Simulation summary

| compound | system | functional | remark | transition level above valence band of Al0.25Ga0.75N (+2/+1) [eV] | transition level above valence band of Al0.25Ga0.75N (+1/0) [eV] |
|---|---|---|---|---|---|
| O interstitial near SiO2 on both polar faces of Al0.25Ga0.75N | 5.1 Å into the Al0.25Ga0.75N from interface 2, the N face, (000-1), of Al0.25Ga0.75N against SiO2, bonded to 2 Al + 2 Ga at charge +2, bonded to 3 Al at charge -2 | r²SCAN | one site in one model; includes a wider rearrangement of the stack; the defect moves or rebonds away from this site; the same calculation in HSE06 missed its lab check | 0.66 | 1.07 |